Calculated properties

[RPBE on rescaled r2SCAN geometries] iridium (Ir) (Fm-3m, cubic), freestanding (111) thin film (t = 1.11 nm), slab of 5 atomic layers, ordered Cl adlayer (7.8 atoms/nm²) on the top surface: DOS at E_F per conductor atom = 1.22 states/(eV atom)
[DFT (PBEsol)] a-Rh65B35, structure obtained by quenching the liquid (remark: not fully relaxed; a learned potential made the glass): DOS at E_F = 0.82 states/(eV atom)
[PBEsol on rescaled r2SCAN geometries] titanium monoaluminide (TiAl) (P4/mmm, tetragonal), unsupported nanowire of diameter 0.95 nm with its axis along [001], made, indices of the four-atom cell, 18 atoms per repeat, as Al9Ti9: DOS at E_F = 0.990 states/(eV atom)
[PBEsol on rescaled r2SCAN geometries] molybdenum (Mo) (Im-3m, cubic), freestanding (100) thin film (t = 0.63 nm), slab of 4 atomic layers, ordered Cl adlayer (10.1 atoms/nm²) on the top surface: DOS at E_F per conductor atom = 0.558 states/(eV atom)